| crystal | symmetry | system | method | γ_surf [J m-2] |
|---|---|---|---|---|
| CuZnOS | P3m1 | (11-20) surface, 8.3 Å thick | GGA-PBEsol | 0.58 |
| Mg₆AuZn | I4/mmm | (100) surface, 9.1 Å thick | r²SCAN | 0.80 |